When the bound F–vacancy pair, with the vacancy on the N site, in Ta5N6 (P63/mcm) (fluorine with 4 Ta and 4 N in its coordination shell) is calculated with DFT (r2SCAN) (remark: the real crystal is probably full of vacancies, unlike this ideal one), the q_Bader(F) is -0.80 e and the volume of the F atom's Bader basin is 9.4 Å³.
When an F atom (in C5H2F6O2; bonded to C; one of 6 alike) of reacted hexafluoroacetylacetone (enol) (inserted into a surface Ge-Si bond) on Si0.5Ge0.5(100) surface with OH bound to the Si atom and H to the Ge atom of each dimer, on alternating sides of the row (adsorbed at an areal density of 0.82/nm²) is calculated with r2SCAN on r2SCAN+rVV10 geometries (remark: one random arrangement of the alloy; other products may be lower), the atoms-in-molecules (AIM) charge on F in the ground state is -0.67 e, the atoms-in-molecules (AIM) charge on F with the core vacancy present and its charge counted is 0.07 e, the ΔN_Bader of the adsorbate (core-hole state minus ground state, overestimates charge transfer) is 0.14 and the range of initial-state F 1s core-level shifts among like atoms (max − min) is 0.76 eV.